Calculated properties

Eu2SeF2 (P-3m1); r2SCAN+rVV10; calculated E_gap: 0.40 eV